DFT results

PET-OMat-S+D3(BJ) (machine-learned potential) predicts that ZnCd3S3Se (space group R3m) (+2.4% biaxial strain in (10-10), no Poisson relaxation) has a strain energy of 11.44 meV atom⁻¹ and an average in-plane normal stress (+ tensile, − compressive) of 2.946 GPa.

SevenNet-0+D3(BJ) (machine-learned potential) gives SnTiS4 (space group P3m1) (ε_[11-20] = -0.75%, uniaxial) a cell volume per atom of 20.5 Å³ per atom.

vdW-DF-C09 gives α-aluminium sulfide (+2% biaxial strain in (0001), no Poisson relaxation) a calculated min. direct gap of 3.136 eV. In experiments on unstrained Al2S3 (α, P61), the band gap is 4.1 eV (300 K).

PET-OMAD-S (machine-learned potential) gives MoZrN2 (space group P3m1) an E_f of -1.02 eV atom⁻¹.